Computed values

| formula | symmetry | case | functional | result |
|---|---|---|---|---|
| BeMgSe2Te4Zn4 | Cm, #8 | - | r2SCAN+D3(BJ)+SOC | V/N 25.7 Å³/atom |
| MoZr5 | C2/m, #12 | +2.4% biaxial strain in the (001) plane | DFT-HSE06 | DOS within ~0.2 eV of E_F 0.975 states/eV per atom; total energy per atom referenced to zero strain 13.67 meV/atom; mean in-plane stress σ_∥ (positive = tensile) 4.045 GPa |